First-principles data

Crystal  Symmetry  Case  Theory  Remark  Result
AuZnGe  F-43m  (110) surface, 4.3 Å film  optPBE-vdW  doubtful: it includes the strain energy of another functional's geometry  specific surface energy 0.8 J m⁻²
CsK5H4F2  C2/m  -  PBEsol  -  calculated bandgap energy 3.3 eV
RhNiF₆  P312  -  HSE06  doubtful: it includes the strain energy of another functional's geometry  formation energy per atom -1.9 eV atom⁻¹
Ga₃Pd₄La₂Si  C222  zinc-for-gallium substitution (Zn_Ga) (4-fold site), 1 in 9  optB88-vdW  doubtful: it includes the strain energy of another functional's geometry  substitution energy 0.0 eV
AlY₂  Pnma  (001) surface plane, 18.7 Å film  optB88-vdW  -  work function Φ 3.0 eV
CoFe₄Ge₂  R3̄m  neutral germanium-on-iron antisite defect (Ge_Fe) (next to 1 Co, 9 Fe and 4 Ge), 28-atom cell, from the pure elements  r2SCAN+rVV10  doubtful: it includes the strain energy of another functional's geometry  defect formation enthalpy ΔHf 1.0 eV
Pd₅MnAs  P4/mmm  neutral manganese self-interstitial (Mnᵢ), 28-atom cell, from the pure elements  PET-OMat-S (machine-learned potential)  -  defect formation enthalpy ΔHf 0.4 eV
H₂CuSe₂O₆  P2₁/c  silver-for-copper substitution (Ag_Cu), 1 in 4  HSE06  not the ground state; doubtful: the cells may be in different spin or electronic states, so their differences needn't come from the stated change  calculated largest energy gap near the Fermi level 2.330 eV; calculated gap between the highest occupied and lowest unoccupied levels 2.330 eV; total spin moment ms of the cell 2 Bohr magnetons
beta-bismuth niobate  -  platinum-for-bismuth substitution (Pt_Bi) (7-fold site), 25% Pt  HSE06  doubtful: the result may have an error that comes from the set-up or the analysis  mean dopant–neighbour distance over the 7 closest atoms 2.439 Å
Ti₄SiBi₂  I4/mcm  (101) surface plane, 6.6 Å film  PBEsol  -  specific surface energy 1.6 J m⁻²
Mg5RhCu  C2/m  -  r²SCAN  -  volume 19 Å³ per atom
TiScGe₄  Amm2  (010) surface plane, 3.7 Å film  r²SCAN  -  specific surface energy 1.3 J m⁻²